DFT results

Compound  System  Functional  Remark  Result
AlN(0001) with 75% F coverage relative to the top-layer Al sites  surface Al atom (bonded to 3 N, and to N of the adsorbate; 1.6 Å below the adsorbate-free surface's top heavy atom) beside intact adsorbed SiMe3(NMe2), areal coverage of 1.00 per square nanometer  r²SCAN ΔSCF on r²SCAN+rVV10 geometries  its lab check passed, but had no case like this; the slab has an unscreened polarization field; the slab's own field lowers the top's lines by roughly 0.55 eV against the substrate's; a bond of the surface opens  binding energy offset of the aluminum 2p3/2 photoemission peak from the substrate's own peak 0.38 eV; Al 2p3/2 BE shift from the substrate line (initial-state part only) 0.34 eV
hydroxylated wurtzite ZnO(0001) (5.6 bridging OH/nm²)  Al atom (in C4H10AlO; bonded to O and C, and to 2 O of the surface) of the adsorbed product of the step O-H* + AlMe2(OiPr) → O-AlMe(OiPr)* + CH4, areal coverage of 0.92 per square nanometer  HSE06 ΔSCF on r²SCAN+rVV10 geometries  not checked against measurements; the slab has an unscreened polarization field; the product may have lower forms  Al 2p3/2 XPS chemical shift with respect to Al bound to O and 2 C in gas-phase dimethylaluminium isopropoxide -3.41 eV
α-quartz SiO₂(0001) with a geminal silanol density of 9.7 nm⁻²  Al atom (in C2H6Al; bonded to 2 C, and to 2 O of the surface) of the adsorbed product of the step O-H* + AlMe3 → O-AlMe2* + CH4, areal coverage of 0.70 per square nanometer  HSE06 ΔSCF on r²SCAN+rVV10 geometries  not checked against measurements; the product may have lower forms  Al 2p3/2 BE shift from Al bound to 3 C in gas-phase TMA -0.62 eV
amorphous Al₂O₃ with a surface OH density of 7.2 nm⁻²  surface Al atom (bonded to 4 O, and to O of the adsorbate; 1.8 Å below the adsorbate-free surface's top heavy atom) beside intact adsorbed Hf(OiPr)4, areal coverage of 0.45 per square nanometer  PBEsol ΔSCF on r²SCAN+rVV10 geometries  its lab check passed, but had no case like this; one small patch, and a learned potential made the glass; the surface is metastable, as it has a lower form  binding energy offset of the aluminum 2p3/2 photoemission peak from the substrate's own peak 0.28 eV